DFT results

According to GGA-PBE, AlSbO4 (P21) (at 1.5 GPa) has an enthalpy relative to the P3121 structure of 45.76 meV/atom. According to GGA-PBEsol, BPO4 (I-4) (external pressure of 15 GPa) has an enthalpy relative to the P3121 structure of 18.20 meV/atom. At the rigid-ion Morse (force field) level, SiO2 (I41/amd) (external pressure of 9 GPa) shows an enthalpy relative to the P3121 structure of 112.4 meV/atom. At the MACE-MPA-0 (machine-learned potential) level, Se (C2/m) (at 1.5 GPa) (remark: doubtful: it includes the strain energy of another functional's geometry) shows an enthalpy relative to the P3121 structure of 59.71 meV/atom.